{"compound": "an S vacancy with added 2 F near the interface of amorphous HfO2 on monolayer WS2", "system": "1.5 Å into the monolayer WS2 from interface 1", "method": "HSE06+D3(BJ)", "remark": "one site in one model", "net magnetic moment (spin only) in charge state -1 [μ_B]": 1, "Hirshfeld spin population of the most spin-polarized atom, W, charge state -1 [μ_B]": 0.69}